Computed values

crystal & space group & system & method & remark & result \\
\hline
triclinic SnSiGe$_{2}$O$_{8}$ & P$\bar{1}$, no. 2 & - & TPSS & - & orientationally averaged effective hole mass (harmonic average) 1.373 m0 \\
triclinic Cs$_{4}$SnGeI$_{7}$Cl$_{5}$ & P1, no. 1 & - & DFT-PBEsol & - & orientationally averaged effective hole mass (harmonic average) 0.786 m0; ΔE$_{mix}$ vs. R$\bar{3}$m Cs$_{4}$SnGeCl$_{12}$ and R$\bar{3}$m Cs$_{4}$SnGeI$_{12}$ 21.64 meV atom⁻¹ \\
monoclinic Mo$_{2}$S$_{3}$Te & Cm, no. 8 & 2D sheet, 2 monolayers & GLLB-SC & - & orientationally averaged effective hole mass (harmonic average) 1.867 m0 \\
hexagonal tungsten disulfide & P6$_{3}$/mmc, no. 194 & 2D sheet, 2 monolayers & DFT-PBE & - & orientationally averaged effective hole mass (harmonic average) 0.824 m0 \\
monoclinic CaCdC$_{2}$O$_{6}$ & P2$_{1}$/c, no. 14 & - & DFT (r2SCAN) & doubtful & orientationally averaged effective hole mass (harmonic average) 2.855 m0 \\
rhombohedral InAlO$_{3}$ & R32, no. 155 & - & DFT-PBEsol & doubtful & orientationally averaged effective hole mass (harmonic average) 1.722 m0 \\
rhombohedral cadmium chloride & R$\bar{3}$m, no. 166 & 2D sheet, 2 monolayers & PBE+D3(BJ) & doubtful & orientationally averaged effective hole mass (harmonic average) 1.162 m0 \\
zinc-blende BeSe & F-43m & - & PBE+D3(BJ) & - & orientationally averaged effective hole mass (harmonic average) 0.357 m0 \\
rhombohedral In$_{3}$Al$_{2}$P$_{5}$ & R3m, no. 160 & - & DFT-PBE & - & orientationally averaged effective hole mass (harmonic average) 0.227 m0 \\
rhombohedral CaSn$_{3}$Ta$_{4}$O$_{14}$ & R$\bar{3}$m, no. 166 & - & SCAN & doubtful & orientationally averaged effective hole mass (harmonic average) 0.870 m0 \\
GeSiO4 & C2221 & - & DFT (r2SCAN) & - & orientationally averaged effective hole mass (harmonic average) 2.580 m0 \\
monoclinic BiSbSe$_{2}$Te & C2/m, no. 12 & 2D sheet, 2 monolayers & PBE+D3(BJ) & - & orientationally averaged effective hole mass (harmonic average) 0.320 m0 \\